DFT results

At the MS-PBEl level, ordered Hf0.5Ti0.5MoN (space group Pm) ([001], [010] shear strain component = +4.5%) shows a DOS near E_F (about ±0.2 eV) of 0.438 states/eV per atom, a strain energy of 12.88 meV/atom and a shear stress of 7.153 GPa. According to HSE06+BSE, MgGa2HfO6 (space group R3) has a reflectance at 589 nm of 11.77 % and a refractive index at 589 nm of 2.044. At the GGA-PBEsol level, TaW4Mo5 (space group P4/mmm) shows a refractive index at 193 nm of 0.953. According to r²SCAN, Fe3Co2Ni7 (space group C2) has a magnetic moment per atom of 1.45 Bohr magnetons per atom. At the GGA-PBEsol level, Mn2N (dimanganese nitride) (space group P-31m) (parallel spin alignment) shows a magnetic moment per atom of 1.17 Bohr magnetons per atom. According to r²SCAN, InScBi (space group P4/nmm) has a volume per atom of 26.9 A^3/atom. At the rigid-ion Morse (force field) level, Ca3ZrTi2O9 (space group P-3m1) (remark: without LO-TO splitting) shows an ω_max(Γ) of 972 1/cm. According to DFT-LDA, Ta2W3Ti2 (space group R-3m) has a ΔH_f of -0.02 eV/atom. At the r²SCAN level, LaInOSe2 (space group P4/nmm) shows a computed E_g (direct) of 1.203 eV. According to r²SCAN+D3(BJ), C4H6N2S3 (space group P2_1/c) (remark: doubtful: the cell isn't fully relaxed) has a ΔH_f of -0.03 eV/atom. According to SevenNet-l3i5+D3(BJ) (machine-learned potential), MgGeAs2 (magnesium germanium diarsenide) (space group I-42d) (ε_biax = +1.2% in the (100) plane) has a strain energy of 1.227 meV/atom and a mean in-plane stress σ_∥ (positive = tensile) of 0.655 GPa. At the r²SCAN level, Ir2PtNi (space group I-4m2) (remark: doubtful: the average over energy may be far from the value at the Fermi level itself, and can even change the other way) shows a DOS near E_F (about ±0.2 eV) of 1.127 states/eV per atom. According to LAK, Fe3NiSi4 (space group R3) (at a pressure of 5 GPa) has a magnetic moment per atom of 0.27 Bohr magnetons per atom. According to HSE, ordered Li4Sn0.5Ge0.5O4 (space group Amm2) ([010], [001] shear strain component = +3%) has an onset of the high-absorption region (α ≥ 10/μm) of 5.508 eV, a reflectance at 589 nm of 6.640 %, a refractive index at 589 nm of 1.694, a k (589 nm) of 0.000, a refractive index at 193 nm of 1.919 and a k (193 nm) of 0.382. At the GGA-PBEsol level, Mg3SeTe2 (space group P-3m1) shows a ρ of 4.727 g/cm3, a nearest-neighbor distance averaged over all atoms of 2.858 Å, a lattice parameter a of 4.071 Å, a c-axis lattice parameter of 9.965 Å and a Mg-site bond distance averaged over the first neighbor shell of 2.858 Å. At the GGA-PBEsol level, K2MoOCl5 (potassium pentachlorooxomolybdate(V)) (space group I4mm) (-3% strain applied along the [100] axis) (remark: doubtful) shows an average electron effective mass of 1.47 m_e.